Computed values

CaPtAs (space group I41md) (r2SCAN structure) was studied in PBEsol + Boltzmann transport with a constant mean free path (remark: the same calculation in r2SCAN missed its lab check; a component's sign depends on the scattering that is assumed; so anisotropic that a polycrystal's value can lie far from the mean), where its ordinary Hall coefficient R<sub>0</sub> at 295 K in a weak field parallel to a (negative for electron-like carriers) equals 4.55 ×10⁻¹⁰ m³/C, its weak-field ordinary Hall constant at 295 K for a c-axis field (positive if hole-like) equals 0.976 ×10⁻¹⁰ m³/C and its orientationally averaged weak-field ordinary Hall coefficient at 295 K equals 3.36 ×10⁻¹⁰ m³/C.

Zr(CH3NCH2) adsorbed on Si-terminated ZrSi2(021) (axes c < a < b) was studied in RPBE//rev-vdW-DF2 (remark: the same calculation in rev-vdW-DF2 missed its lab check), where its energy of formation from Zr(s), CH<sub>4</sub>(g), NH<sub>3</sub>(g) and H<sub>2</sub>(g) equals 1.54 eV.

B2 RuSi was studied in RPBE//rev-vdW-DF2 (remark: not checked against measurements), where its Δ<sub>f</sub>G at T = 200 °C within the harmonic approximation equals -0.610 eV atom⁻¹, its Δ<sub>f</sub>G at T = 300 °C within the harmonic approximation equals -0.611 eV atom⁻¹ and its Δ<sub>f</sub>G at T = 400 °C within the harmonic approximation equals -0.612 eV atom⁻¹.

Within PBE0-D4//rev-vdW-DF2, solid Rh(cod)(C5H6B) (C5H6B has SMILES B1C=CC=C[CH-]1) (disordered molecular crystal modeled as ordered, space group P21/c, 4 formula units in the primitive cell) (remark: the same calculation in rev-vdW-DF2 missed its lab check on differences between like compounds; the crystal's bond lengths may be wrong, to judge by measurements) is found to have a magnitude of the static lattice energy (vibrations neglected) of 92.7 kJ mol⁻¹, a Δ<sub>sub</sub>H at 298 K (approximated by static Δ<sub>sub</sub>E − 2RT) of 87.7 kJ mol⁻¹ and a change in D4 dispersion energy on sublimation (static, gas minus crystal) of 104.1 kJ mol⁻¹.

The reaction OH* + BuSH → SBu* + H2O (BuSH = butanethiol) on amorphous MoO<sub>3</sub> with an OH density of 4.1 nm⁻², as a model of native Mo oxide (1.46 nm² slab cell, gas phase at 10 Pa) was studied in transition-state theory on HSE06-D3(BJ)//r2SCAN+rVV10 (remark: r2SCAN+rVV10 missed its lab check on sticking probabilities; one patch of a glass that a learned potential made; with estimated vibrations), where its base-10 logarithm of the per-site net rate in s⁻¹ at 150 °C, assuming no competing reactions equals -10.5, its base-10 logarithm of the per-site net rate in s⁻¹ at 250 °C, assuming no competing reactions equals -8.0, its base-10 logarithm of the per-site net rate in s⁻¹ at 350 °C, assuming no competing reactions equals -6.3 and its base-10 logarithm of the per-site net rate in s⁻¹ at 450 °C, assuming no competing reactions equals -5.0.

Within rev-vdW-DF2, bond cleavage in CH<sub>3</sub>NCH* yielding CH<sub>3</sub>N* and CH* on a hexagonal MoSi<sub>2</sub>(10-11) surface terminated by Si atoms (remark: the barrier may be too low, as DFT didn't follow the whole path) is found to have a breaking C-N bond distance at the TS of 2.38 Å, a rigid-slab imaginary frequency at the first-order saddle point, given as a positive number of 223 1/cm, a q<sub>ads</sub>(TS), net Bader charge of -2.04 e and a ZPE difference between transition state and initial state of -0.09 eV.

Within PBEsol, polar orthorhombic (Pca21) ZrO2 with Ba on 3.12% of the cation sites and compensating vacancies on 1.56% of the O sites ((111) film at -1% biaxial strain, one quasi-random Zr31BaO63 cell, single domain, axis 1 the long one and 3 along the polarization as counted from fluorite) (remark: not checked against measurements) is found to have an elastic stiffness C<sub>11</sub> of 368 GPa, an elastic stiffness C<sub>22</sub> of 343 GPa, an elastic stiffness C<sub>33</sub> of 339 GPa, an elastic stiffness C<sub>23</sub> of 115 GPa, an elastic stiffness C<sub>13</sub> of 116 GPa and an elastic stiffness C<sub>12</sub> of 146 GPa.

Within r2SCAN+rVV10//rev-vdW-DF2, the reaction COH* → OH* + C* on Si-terminated TaSi2(10-12) (remark: not checked against measurements; the surface itself rearranges) is found to have a reaction energy E<sub>rxn</sub>, non-interacting separate adsorbates of -1.15 eV.

Within transition-state theory on HSE06-D3(BJ)//r2SCAN+rVV10, the etch step (*Si)2(*SiH)Si(OH) + H2O(g) → (*Si)(*SiH)Si(OH)2 + *SiH (H2O breaking the Si-Si back bond) on H-terminated Si(100)-(2×1) (one H per dimer atom) (supercell cross-section 1.18 nm²) (remark: r2SCAN+rVV10 missed its lab check on barriers) is found to have a base-10 logarithm of the reaction rate in s⁻¹ per unoccupied site, starting from the gaseous reactant at 1 Torr and 25 °C of -17.8, a base-10 logarithm of the reaction rate in s⁻¹ per unoccupied site, starting from the gaseous reactant at 1 Torr and 250 °C of -9.5, a base-10 logarithm of the reaction rate in s⁻¹ per unoccupied site, starting from the gaseous reactant at 1 Torr and 600 °C of -4.9, a log10 of the rate constant in s⁻¹ for reaction from the adsorbed state at 25 °C of -15.1, a log10 of the rate constant in s⁻¹ for reaction from the adsorbed state at 250 °C of -3.9 and a log10 of the rate constant in s⁻¹ for reaction from the adsorbed state at 600 °C of 2.1.

Within transition-state theory on HSE06-D3(BJ)//r2SCAN+rVV10, the reaction O-H* + Zr(NMe2)4 → O-Zr(NMe2)3* + HNMe2 (Zr(NMe2)4 = tetrakis(dimethylamido)zirconium) at a full inhibitor layer of bis(dimethylamino)dimethylsilane (bound by SiMe2(NMe2)2 + H* → SiC4H12N* + C2H7N; 2.1 per nm²) on amorphous SiO<sub>2</sub> film surface with an areal OH density of 4.1/nm² (1.45 nm² slab cell, gas phase at 10 Pa) (remark: not checked against measurements; one patch of a glass that a learned potential made; the slab has a lower form; with estimated vibrations) is found to have an Arrhenius activation energy for reaction from the adsorbed state (250 °C) of 0.68 eV, a log k (base 10, k in s⁻¹) for the surface reaction from the adsorbed state at 250 °C of 3.4, a common logarithm of the rate coefficient for the reverse process (per second) at 250 °C of 4.0 and a log10 of the probability of reaction per gas-surface collision at 250 °C of -9.2.

Within rev-vdW-DF2//r2SCAN+rVV10, AlCl3 adsorbed on bare monoclinic WO3(001) (coverage 0.92 per nm², intact) (remark: not checked against measurements) is found to have an adsorption energy relative to ½ Al<sub>2</sub>Cl<sub>6</sub> of -1.13 eV.

Within PBEsol, wurtzite Ga0.75Sc0.25N with Al on 50% of the cation sites (stress-free, one quasi-random Al24Sc12Ga12N48 cell) (remark: not checked against measurements) is found to have a thickness coupling coefficient kt² of 13.3 %.

Within RPBE on rescaled r2SCAN geometries, an extra H atom in amorphous Ru50Ta50 (in one cell, at the highest saddle of the easiest endless path, with nearby atoms Ru 1.74, Ta 1.88, Ta 1.90 Å away, without zero-point energy) (remark: the same calculation in r2SCAN missed its lab check on diffusion barriers; for H in metallic glasses such barriers are mostly above the measured ones; a learned potential made the glass) is found to have a permeation activation energy E<sub>P</sub> per atom with respect to H<sub>2</sub> gas of 0.27 eV and an activation barrier for diffusion of 0.54 eV.

gaseous Pd(PF3) (name: (trifluorophosphine)palladium) was studied in ωB97M-V//ωB97X-D3(BJ), where its Pd(5s) character of the attached electron's orbital at the anion's equilibrium geometry equals 52 %, its P(3s) character of the attached electron's orbital at the anion's equilibrium geometry equals 7 %, its proportion of the additional electron's orbital in the relaxed negative ion not described by the free atoms' occupied shells equals 37 % and its root-mean-square (RMS) radius of the orbital occupied by the extra electron in the geometry-optimized anion equals 2.6 Å.

H_i in a-In-Ga-Zn-O (In:Ga:Zn = 3:2:1) was studied in r2SCAN (remark: a learned potential made the glass; not checked against measurements; some of its traps are shallow in r2SCAN, and may ionise in a larger cell), where its σ[E(OH + 2 adjacent trapped e⁻) − E(hydride)] across sites for q = -1 equals 0.40 eV.

Within CCSD(T)//ωB97X-D3(BJ), gaseous PtO2 (name: platinum dioxide) (remark: not checked against measurements) is found to have a first vertical ionization energy of 11.96 eV, a vertical electron affinity (VEA) of 2.20 eV, an electron affinity E(optimized neutral) − E(optimized anion) of 2.55 eV and a vertical detachment energy of the anion of 3.17 eV.